r²SCAN+rVV10 run on C2H5N4Cl [P2_1] finished: distance to the next valence band = 0.00 eV
r²SCAN+rVV10 run on CsKHfS3 [C2/c] finished: nearest neighbours (Hf–S) = 2.36 Å, nearest neighbours (K–S) = 3.02 Å, nearest neighbours (Cs–S) = 3.52 Å
r²SCAN+U run on Ca2NiPtO6 [P2_1/c] finished: formation energy = -1.83 eV per atom
r²SCAN+rVV10 run on C13H8O3S [C2/c] finished: mean electron effective mass = 2.90 electron masses